DFT results

1. GaInO4Zn (P2/m), missing zinc atom (v_Zn), Ga and Zn ordered in rows, charge +1, spin 1/2, about C1 symmetry, nucleus: Ga with 5 O at 1.86 to 2.07 Å, 2.88 Å from the atom with the most spin: PBEsol on HSE06 geometries (remark: the state is in doubt; the isotropic part lacks core polarization) A_iso(⁶⁹Ga) -36.0 MHz, ⁶⁹Ga anisotropic hyperfine parameter b (A∥ = a + 2b) 0.67 MHz
2. Mo2Ni6P3 (Pmmn), geometry optimized at the r²SCAN level, axis convention a < c < b: LAK ballistic-limit conductance per cross-sectional area, current crossing the (001) plane 0.312 ×10¹⁵ S/m², ballistic-limit conductance per cross-sectional area, current crossing the (100) plane 0.395 ×10¹⁵ S/m², ballistic-limit conductance per cross-sectional area, current crossing the (010) plane 0.283 ×10¹⁵ S/m², ballistic-limit conductance per cross-sectional area, current crossing the (110) plane 0.389 ×10¹⁵ S/m², ballistic-limit conductance per cross-sectional area, current crossing the (101) plane 0.379 ×10¹⁵ S/m², ballistic-limit conductance per cross-sectional area, current crossing the (011) plane 0.312 ×10¹⁵ S/m²